Q: What does GGA-PBEsol give for monoclinic Fe4As4SbP3 in Cm, No. 8?
A: The ΔE_mix vs. P2/m FeAsP and P2/m FeAsSb is -6.006 meV per atom.